First-principles data

According to r2SCAN+rVV10, a T-phase (P4mm) PbTiO3 (001) layer between two grounded Pt (001) contacts (17 cation planes thick, ending in PbO, fcc Pt strained to fit the film, abrupt single-domain model, with La in place of all the outermost cations at its top interface, polarized away from the top interface) (remark: not checked against measurements; a band edge is near the Fermi level in r2SCAN+rVV10, so carriers may spill into the film) has a normalized out-of-plane polarization P/P_bulk in the middle of the film of 90 %.
At the r2SCAN+rVV10 level, (0001)-oriented wurtzite Al0.67Sc0.33N between shorted (111)-oriented aluminum electrodes (8 cation planes thick, ordered alloy with zigzag chains of the rarer cation, fcc Al strained to fit the film, abrupt single-domain model, with 1/3 N removed and 1/3 O added for each outermost cation at its top interface, polarized toward the top interface) (remark: not checked against measurements; an electrode reconstructed) shows a normalized out-of-plane polarization P/P_bulk in the middle of the film of 98 %.